With transition-state theory on r2SCAN+rVV10, we obtain for dichlorobis(cyclopentadienyl)hafnium adsorbed on OH-terminated amorphous HfO2 (6.7 OH nm⁻²) (1.19 nm² supercell, gas pressure 10 Pa) (remark: not checked against measurements; one patch of a glass that a learned potential made) a log₁₀ of the equilibrium fractional surface coverage of the undissociated molecule at 250 °C, reactions excluded of -1.7.